Simulation summary

Compound & Space group & Functional & Remark & Result \\
\hline
NiCuAl & P3m1 & r2SCAN & - & calculated density 7.06 g/cm³; E$_{compound}$ − E$_{competing}$ phases 63 meV per atom; atomization energy per atom 4.43 eV/atom; total density of states (TDOS) at E$_{F}$ 0.43 per eV per atom \\
HoHg(110) (Pm$\bar{3}$m) on CuScS$_{2}$(11$\bar{2}$0) (P3m1) & - & r²SCAN+rVV10 & this method failed a lab check: work of separation & separation work 1.59 J m-2 \\
DyCl$_{3}$(010) (Cmcm) on CuInSe$_{2}$(110) (I$\bar{4}$2d) & - & r²SCAN+rVV10 & - & separation work 0.179 J m-2; shortest interfacial contact distance 3.44 Å; interface dipole potential -0.192 eV \\
PbSe(111) (Fm$\bar{3}$m) on Bi$_{2}$O$_{2}$Se(103) (I4/mmm) & - & r²SCAN+rVV10 & - & separation work 0.348 J m-2; shortest interfacial contact distance 2.39 Å; interface dipole potential 0.281 eV \\
Co$_{2}$FeAl(111) (Fm$\bar{3}$m) on KSmS$_{2}$(0001) (R$\bar{3}$m) & - & r²SCAN+rVV10 & - & shortest interfacial contact distance 2.79 Å; interface dipole potential 3.53 eV \\
CrSb(10$\bar{1}$1) (P6$_{3}$/mmc) on BN(0001) (P6$_{3}$/mmc) & - & r²SCAN+rVV10 & - & shortest interfacial contact distance 2.32 Å; interface dipole potential 0.805 eV \\
P21/c SrNb2O6(010) on F-43m BN(110) & - & r²SCAN+rVV10 with HSE06 band edges & - & valence band offset E$_{v}$(film) − E$_{v}$(substrate) -1.68 eV; conduction band offset E$_{c}$(film) − E$_{c}$(substrate) -2.97 eV \\
Bi$_{2}$Al$_{4}$O$_{9}$(100) (Pbam) on top of CuInSe$_{2}$(110) (I$\bar{4}$2d) & - & r²SCAN+rVV10 with HSE06 band edges & - & valence band offset E$_{v}$(film) − E$_{v}$(substrate) -2.09 eV; conduction band offset E$_{c}$(film) − E$_{c}$(substrate) 1.03 eV \\
Zr(10$\bar{1}$1) (P6$_{3}$/mmc) on NbP(101) (I4$_{1}$md) & - & r²SCAN+rVV10 & - & separation work 5.14 J m-2; shortest interfacial contact distance 2.63 Å; Φ(film) − Φ(substrate) -1.77 eV \\
ZnGa$_{2}$S$_{4}$(100) (I$\bar{4}$) on BeSe(100) (F$\bar{4}$3m) & - & r²SCAN+rVV10 & - & separation work 2.03 J m-2; shortest interfacial contact distance 2.08 Å; interface dipole potential -0.702 eV \\
FeNi$_{3}$(111) (Pm$\bar{3}$m) on Si$_{2}$N$_{2}$O(010) (Cmc2$_{1}$) & - & r²SCAN+rVV10 & - & shortest interfacial contact distance 2.03 Å; interface dipole potential -0.185 eV \\
Mg$_{3}$P$_{2}$(110) (Ia$\bar{3}$) on AlAs(110) (F$\bar{4}$3m) & - & r²SCAN+rVV10 & - & separation work 0.892 J m-2; shortest interfacial contact distance 2.36 Å; interface dipole potential -1.05 eV \\